Calculated properties

With HSE06 ΔSCF on r2SCAN+rVV10 geometries, we obtain for a surface Al atom (bonded to 3 O, and to O of the adsorbate; 0.2 Å above the adsorbate-free surface's top heavy atom) beside intact adsorbed acetylacetone (enol) on clean (0001)-oriented α-Al2O3 surface (θ = 0.73 nm⁻²) (remark: its calibration, in a metal, may not carry over; at best metastable, as a reacted form is lower) a BE(Al 2p3/2) relative to E_vac of the surface prior to adsorption (single-line experimental calibration) of 79.07 eV.